DFT results

compound; space group; system; method; remark; result
Zr-doped wurtzite GaN with Zr on 12.5% of cation sites and charge-compensating vacancies on 4.17% of cation sites; -; stress-free, one quasi-random Ga40Zr6N48 cell; HSE06; not checked against measurements; electromechanical coupling kt² 5.3 %
tetragonal (P42/nmc) Hf₀.₅Zr₀.₅O₂ doped with La on 6.25% of the cation sites, with compensating vacancies on 1.56% and uncompensated vacancies on 1.56% of the O sites; -; stress-free, one quasi-random Hf15Zr15La2O62 cell; HSE06; "not checked against measurements; the tetragonal cell is distorted, and is tetragonal only on average"; "shortest edge of the pseudocubic cell 5.104 Å; middle edge of the pseudocubic cell 5.119 Å; longest edge of the pseudocubic cell 5.213 Å"
bare Ru(0001); -; "reaction HfCp(NMe2)3 → Hf(C5H5)(NMe2)2* + NMe2* (HfCp(NMe2)3 = (cyclopentadienyl)tris(dimethylamido)hafnium) at a full inhibitor layer of methanesulfonic acid (bound by MeSO3H → CH3SO3* + ½ H2; 5.7 per nm²), 1.57 nm² cell, gas at 10 Pa"; transition-state theory on optB88-vdW//r²SCAN+rVV10; "not checked against measurements; a structure isn't fully relaxed; an inhibitor lifts off the surface, over an unknown barrier; from a constrained structure, not a true saddle; includes a rearrangement of the surface; its electronic state is in doubt; the final products' energy is unknown; the inhibitors move aside, over an unknown barrier; with estimated vibrations"; "log10 of the net rate per site in s⁻¹, ignoring competing reactions (150 °C) -45.2; log10 of the net rate per site in s⁻¹, ignoring competing reactions (250 °C) -37.9; log10 of the net rate per site in s⁻¹, ignoring competing reactions (350 °C) -32.9"
gaseous RhH2F⁺; -; rearranged, cation of: fluorodihydridorhodium; ωB97M-V//ωB97X-D3(BJ); a ground state's spin is unsure; ground-state spin multiplicity 4
P-doped silica glass (PSG, atomic P/Si = 1/8, Si₃₂P₄O₇₄ supercell); -; reaction Si-O + H2 → Si-H + H-O of one molecule with one Si-O bond, at the bond with the lowest transition state found; r²SCAN+rVV10; "barely checked against measurements; the glass is a bond-switching model; probably about 0.2 eV too low, to judge by coupled cluster on molecules"; activation barrier (from the molecule's lowest state beside the bond) 2.12 eV
gas-phase dissociative ionization e⁻ + Ti(OEt)3 → Ti(OEt)2⁺ + OEt + 2 e⁻; -; -; PBE0-D3(BJ)//ωB97X-D3(BJ); "not checked against measurements; a structure keeps a stray imaginary mode"; thermochemical threshold energy at 0 K 10.67 eV
amorphous In-Ga-Zn oxide (In:Ga:Zn = 2:2:1); -; "Zn atom (neighbours O at 2.02, 2.15, 2.18, 2.19 and 2.29 Å; H at 1.76 Å; nearest metal Ga at 3.05 Å; 1.76 Å from the defect) at interstitial H (charge -1; as H on metal; nearest metals Zn at 1.8 Å, In at 1.8 Å, Ga at 2.5 Å, Ga at 3.1 Å and In at 3.2 Å)"; r²SCAN ΔSCF; "not checked against measurements; a learned potential made the glass; usually not the lowest form at this charge; without the cell's charged background, about 0.2 eV higher per unit of positive charge"; core-level Zn 2p binding-energy shift (relative to its element's mean in the defect-free film) -0.25 eV
EtSH adsorbed on bare TiN(111), ending in Ti; -; coverage 1.08 per nm², intact; r²SCAN+rVV10; "the slab's magnetism is unchecked; the slab's magnetism is probably much exaggerated; at best metastable, as a reacted form is lower in r2SCAN+rVV10"; "shortest bond from adsorbate S to surface Ti 2.43 Å; largest change in S-H bond length on adsorption 0.031 Å; largest change in S-C bond length on adsorption 0.031 Å"
Si adatom on Si-terminated fluorite NiSi2(311); -; ideal cut, lowest-energy termination; RPBE; "the same calculation in r2SCAN missed its lab check on pure metals' adatoms; a lower path may exist; this ideal face wouldn't be stable in equilibrium"; "migration barrier (along [0-11]) 0.85 eV; migration barrier (across [0-11]) 1.06 eV"
polar orthorhombic (Pca21) Hf₀.₅Zr₀.₅O₂ with Sc on 6.25% of the cation sites and compensating vacancies on 1.56% of the O sites; -; (111) film at 0% biaxial strain, one quasi-random Hf15Zr15Sc2O63 cell, uniform polarization reversal with oxygen crossing the cation planes, through Pbcm; r2SCAN; "the same calculation in r2SCAN+rVV10 missed its lab check; real films switch at far lower fields"; "intrinsic coercive field from the path's steepest slope (forward) 17.8 MV/cm; intrinsic coercive field from the path's steepest slope (backward) 17.4 MV/cm"
OH/NH-covered β-Si₃N₄(0001), with 6.0 OH nm⁻² and 6.0 NH nm⁻²; -; tricarbonyl(cycloheptatriene)molybdenum adsorbed, 1.50 nm² cell; r²SCAN+rVV10; the slab has a lower form; "change in the cell's dipole moment on adsorption (positive if its positive end points outward) 0.73 e Å; zero-point correction to the adsorption energy 0.02 eV; harmonic entropy of adsorption (250 °C, 1 bar) -195 J/(mol K)"
SnS-structured SnS in the monolayer limit; -; at -4% biaxial strain, relaxed from a polar start; r²SCAN+rVV10; not checked against measurements; "lattice constant along the armchair axis 4.162 Å; lattice constant along the zigzag axis 3.806 Å; thickness between its outer atomic planes 3.14 Å; polar displacement of the metals along the armchair axis 0.307 Å; in-plane 2D polarization 289 pC/m; effective charge of a metal atom over its polar displacement 4.7 e"
CuAl₂ (copper dialuminide); I4/mcm; neutral vacant Al site; r2SCAN; not checked against measurements; formation energy (against bulk Al) 1.32 eV
an extra H atom in amorphous Ru50Ta50; -; in one cell, at the most stable site, with nearby atoms Ta 1.95, Ta 1.97, Ta 1.98, Ta 2.08 Å away; r2SCAN; a learned potential made the glass; "Bader charge of H -0.68 e; rough partial volume of H 1.9 Å³; largest displacement of a host atom (one of Ta) 0.09 Å"
pair of scandium atoms replacing gallium at the 180-degree domain wall on (10-10) in wurtzite GaN; -; the zigzag inversion boundary IDB*, charge 0, defect at (0.333, 0.667, 0) and (-0.667, -0.333, 0) of the non-polar parent's cell, one defect per 99 Å² of wall; PBEsol on r²SCAN+rVV10 geometries; not checked against measurements; "binding energy to the wall (positive if they attract) 0.115 eV; size of its energy difference between the two domains 0.001 eV"
diamond cubic elemental silicon; Fd-3m; substitutional Ni dopant, net spin 1 μB at charge -1 and 2 μB at charge -2; HISS + one-dimensional multiphonon theory with HSE06 coupling; "the spin is unsure; the carrier changes its orbital on the way; such values missed their lab check badly, and real capture can be far faster"; direct multiphonon capture cross-section at 300 K (electron capture at charge -1) 1.4e-17 cm²